DFT results

silicon, O–S defect pair (O_i–S_Si), charge +2, Cs symmetry, local vibrational mode: the 2nd highest of 2, mainly a stretch of Si-O by HSE06 at r²SCAN's lattice -> harmonic wavenumber (64-site cell, one k-point) 650 cm-1
amorphous SiO2 with 4.1 OH per nm², band of the Hf-N stretch of N bonded to two C and Hf (mixed with the rock of CH3 bonded to C; skeletal bend at N bonded to two C and Hf; the higher in wavenumber of 2 such; one mode per cell) at the reacting site before the step O-H* + O-Hf(NEtMe)3* → (O)2Hf(NEtMe)2* + HNEtMe (earlier: Hf(NEtMe)4 binds at O-H and loses NEtMe as HNEtMe), 1.5 nm² cell by r²SCAN+rVV10 (remark: such values missed their lab check in r2SCAN+rVV10; one small patch, and a learned potential made the glass) -> harmonic wavenumber 584 cm-1, harmonic wavenumber with D in place of H 507 cm-1